RbAuS, thin film exposing the (100) face, about 10 Å thick / MS2 / electron affinity 2.07 eV
BN, thin film exposing the (110) face, about 9 Å thick, with Al for the outermost B / HSE06@PBE / electron affinity 2.39 eV